Computed values

bare (110) face of tungsten, inhibitor layer of hexamethyldisilazane (bound by SiMe3(NHSiMe3) → Si2C6H18N* + ½ H2), 1.48 nm² surface unit cell / r2SCAN+rVV10 (remark: this method missed its lab check on layers' densities and losses; a molecule has in effect broken) / stepwise reaction energy per added molecule for a coverage increase from 1.3 to 2 molecules/nm²: -1.45 eV
Rh(111) (clean surface), ordered monolayer of the thiol C8H18S (R-SH → RS* + ½ H2, R = octyl) / optB88-vdW on rev-vdW-DF2 geometries (remark: not checked against measurements; a small difference, which magnifies errors) / reaction energy ΔEr per molecule inserted into the monolayer (from 4.02 to 4.60 molecules/nm², negative if downhill): -2.3 eV / reaction energy ΔEr per molecule inserted into the monolayer (from 4.60 to 5.36 molecules/nm², negative if downhill): -1.8 eV
amorphous SiO2 with 4.1 OH/nm², inhibitor layer of pinacolborane (bound by HBpin + H* → BC6H12O2* + H2), 1.45 nm² surface unit cell / optB88-vdW//r2SCAN+rVV10 (remark: r2SCAN+rVV10 missed its lab check on layers' densities and losses; one patch of a glass that a learned potential made; sensitive to the site; the slab has a lower form; this layer may not form) / stepwise reaction energy per added molecule for a coverage increase from 0 to 0.7 molecules/nm²: -1.96 eV / stepwise reaction energy per added molecule for a coverage increase from 0.7 to 1.4 molecules/nm²: -1.34 eV / stepwise reaction energy per added molecule for a coverage increase from 1.4 to 2.1 molecules/nm²: -1.58 eV / stepwise reaction energy per added molecule for a coverage increase from 2.1 to 2.8 molecules/nm²: -1.16 eV / stepwise reaction energy per added molecule for a coverage increase from 2.8 to 3.4 molecules/nm²: -0.24 eV
Al2O3(0001) (α phase, clean surface), ordered monolayer of the thiol C10H5F17S (R-SH → RS* + H*, R = 1H,1H,2H,2H-perfluorodecyl, H* on a surface anion) / optB88-vdW on rev-vdW-DF2 geometries (remark: not checked against measurements; a small difference, which magnifies errors; at one density or more, a surface atom has sunk, which raises the work function, and another form may be as low) / reaction energy ΔEr per molecule inserted into the monolayer (from 2.04 to 2.56 molecules/nm², negative if downhill): -2.7 eV
bare (111) face of copper, inhibitor layer of (diethylamino)trimethylsilane (bound by SiMe3(NEt2) → SiC7H18N* + ½ H2), 1.48 nm² surface unit cell / rev-vdW-DF2//r2SCAN+rVV10 (remark: r2SCAN+rVV10 missed its lab check on layers' densities and losses; the full layer is unfavourable at 200 °C and 100 Pa; this layer may not form) / stepwise reaction energy per added molecule for a coverage increase from 0.7 to 1.3 molecules/nm²: 0.17 eV / stepwise reaction energy per added molecule for a coverage increase from 1.3 to 2 molecules/nm²: 0.50 eV
bare (101) surface of anatase TiO2, ordered monolayer of the thiol C10H5F17S (R-SH → RS* + H*, R = 1H,1H,2H,2H-perfluorodecyl, H* on a surface anion) / optB88-vdW on rev-vdW-DF2 geometries (remark: not checked against measurements; a small difference, which magnifies errors; at one density or more, protons moved, so the layer isn't quite the equation's product) / reaction energy ΔEr per molecule inserted into the monolayer (from 2.07 to 2.58 molecules/nm², negative if downhill): -2.4 eV / reaction energy ΔEr per molecule inserted into the monolayer (from 2.58 to 3.45 molecules/nm², negative if downhill): -1.6 eV
hydroxylated m-ZrO2(-111), bridging OH coverage 4.5 nm⁻², inhibitor layer of trimethoxy(propyl)silane (bound by Si(nPr)(OMe)3 + H* → SiC5H13O2* + CH4O), 1.33 nm² surface unit cell / optB88-vdW//r2SCAN+rVV10 (remark: r2SCAN+rVV10 missed its lab check on layers' densities and losses; sensitive to the site) / stepwise reaction energy per added molecule for a coverage increase from 0 to 0.8 molecules/nm²: -1.65 eV / stepwise reaction energy per added molecule for a coverage increase from 0.8 to 1.5 molecules/nm²: -1.76 eV / stepwise reaction energy per added molecule for a coverage increase from 1.5 to 2.3 molecules/nm²: -1.91 eV / stepwise reaction energy per added molecule for a coverage increase from 2.3 to 3 molecules/nm²: 0.45 eV
Mo(110) (clean surface), ordered monolayer of the carboxylic acid C12H24O3 (R-COOH → RCOO* + ½ H2, R = 11-hydroxyundecyl) / optB88-vdW on rev-vdW-DF2 geometries (remark: not checked against measurements; a small difference, which magnifies errors; at one density or more, a carboxylate has bent over, and binds through its carbon too) / reaction energy ΔEr per molecule inserted into the monolayer (from 3.58 to 4.09 molecules/nm², negative if downhill): -3.2 eV / reaction energy ΔEr per molecule inserted into the monolayer (from 4.09 to 4.77 molecules/nm², negative if downhill): -3.1 eV